{"formula": "B5ThY", "sg": "P2_1/c, monoclinic", "xc": "PBEsol, quasi-harmonic to first order", "PBEsol coefficient of linear thermal expansion (CLTE) at 300 K, averaged over the three axes [ppm/°C]": 5.6, "average α_L (PBEsol, 300–1000 K) [ppm/°C]": 7.3, "Grüneisen γ (PBEsol, 300 K)": 1.08, "PBEsol temperature derivative of pressure at constant volume at 300 K [MPa/K]": 2.33}
{"formula": "Zn5Be4Fe3Si6O24", "sg": "P1", "xc": "PBEsol, quasi-harmonic to first order", "PBEsol coefficient of linear thermal expansion (CLTE) at 300 K, averaged over the three axes [ppm/°C]": 1.7, "average α_L (PBEsol, 300–1000 K) [ppm/°C]": 3.6, "Grüneisen γ (PBEsol, 300 K)": 0.28, "PBEsol temperature derivative of pressure at constant volume at 300 K [MPa/K]": 0.70}
{"formula": "O3RaTl", "sg": "Pm-3m, cubic", "xc": "PBEsol, quasi-harmonic to first order", "PBEsol coefficient of linear thermal expansion (CLTE) at 300 K, averaged over the three axes [ppm/°C]": 25.5, "Grüneisen γ (PBEsol, 300 K)": 3.10, "PBEsol temperature derivative of pressure at constant volume at 300 K [MPa/K]": 7.28}
{"formula": "BeLi6O4", "sg": "P6_3mc, hexagonal", "xc": "PBEsol, quasi-harmonic to first order", "PBEsol coefficient of linear thermal expansion (CLTE) at 300 K, averaged over the three axes [ppm/°C]": 18.3, "Grüneisen γ (PBEsol, 300 K)": 1.26, "PBEsol temperature derivative of pressure at constant volume at 300 K [MPa/K]": 4.73}
{"formula": "Mn2SiTi", "sg": "Fm-3m, cubic", "xc": "PBEsol, quasi-harmonic to first order", "PBEsol coefficient of linear thermal expansion (CLTE) at 300 K, averaged over the three axes [ppm/°C]": 7.7, "average α_L (PBEsol, 300–1000 K) [ppm/°C]": 8.5, "Grüneisen γ (PBEsol, 300 K)": 1.62, "PBEsol temperature derivative of pressure at constant volume at 300 K [MPa/K]": 5.12}
{"formula": "CuLaO2", "sg": "P6_3/mmc, hexagonal", "xc": "PBEsol, quasi-harmonic to first order", "PBEsol coefficient of linear thermal expansion (CLTE) at 300 K, averaged over the three axes [ppm/°C]": 3.0, "average α_L (PBEsol, 300–1000 K) [ppm/°C]": 4.0, "Grüneisen γ (PBEsol, 300 K)": 0.50, "PBEsol temperature derivative of pressure at constant volume at 300 K [MPa/K]": 0.98}